DFT results

Crystal	Space group	observed	Theory	Result
D023 Al3Zr	I4/mmm, no. 139	a = 4.01, c = 17.3 Å (D0_23)	BEEF-vdW	lattice constant a 4.014 Å; lattice constant c 17.291 Å
carobbiite (KF)	-	a = 5.35 Å (single crystal)	HSEsol	lattice constant a 5.284 Å